DFT results

initially bare β-Si3N4(10-10), then modified (2 N replaced by 3 O: 6.0 per nm²), recoil ejection of SiO from the surface, kick along the outward normal to the group SiO as a whole with ligands that it shared with its neighbours, which has 3 Si-O and 1 O-Si bonds to the surface and whose Si lies 2.42 Å below the highest atom, 1.32 nm² cell at 0 K / DFT-r2SCAN / mean length of its Si-O bonds to the surface (before the kick) 1.63 Å / length of its O-Si bond to the surface (before the kick) 1.62 Å / Si-O bond length within the group (before the kick) 1.61 Å / total Bader charge of the group (before the kick) 1.61 e / Bader charge of the kicked Si (before the kick) 3.24 e / mean Bader charge of the O bonded to it (before the kick) -1.63 e